r2SCAN run on Cu₃TaSr₂P₄ in P4₂/mcm finished: volume = 19.4 Å³/atom
r2SCAN+rVV10 run on Bi2SnSe4 in R3m finished: density = 6.83 g/cm³, energy above competing phases = 39 meV/atom, cohesive energy = 3.18 eV/atom
r2SCAN run on Al₂NiLi in P6₃/mmc finished: energy of formation = -0.35 eV/atom
r2SCAN run on Li5Pt3Sb3 in P3m1 finished: volume = 18.2 Å³/atom
r2SCAN run on KAs₄O₆I in P6/mmm finished: electronic permittivity = 4.10
r2SCAN run on HfKF₅ in C2/c finished: static permittivity = 6.2
PBEsol run on In₃MgBa in I4̄m2 finished: volume = 28.5 Å³/atom
HSE06 run on AlCd₂CuTe₄ in I4̄2m finished: net moment = 0.00 μB/atom
r2SCAN run on InMgLu in P6̄2m finished: spin polarisation of the current, negative for the minority spin = 0.0 %
r2SCAN run on NiLi₃NCl in P6̄m2 finished: energy of formation = -0.80 eV/atom
r2SCAN+rVV10 run on MgSiF6 in R-3 finished: volume = 10.8 Å³/atom
r2SCAN run on CaH₂ in Fm3̄m finished: energy of formation = -0.65 eV/atom; vs lab value: CaH2 (Pnma): formation enthalpy -186.2 kJ/mol (298 K)
r2SCAN, of the electrons alone, at long wavelengths run on Zr₂Br₃Cl₃ in P6̄2m finished: birefringence = 2.506, refractive index = 2.916
r2SCAN run on Cu₂Y₂I in P6̄m2 finished: volume = 24.4 Å³/atom
r2SCAN run on Ga₃CuNiCo in P2/m finished: energy of formation = -0.23 eV/atom
r2SCAN+rVV10 run on TlCs₂SbI₆ in R3̄ finished: density-of-states mass of the electrons = 0.80 mₑ, electron mass in the lightest direction = 0.35 mₑ, electron mass in the heaviest direction = 0.43 mₑ, electrons' distance to the next band at their edge = 0.00 eV, density-of-states mass of the holes = 0.18 mₑ, hole mass in the lightest direction = 0.17 mₑ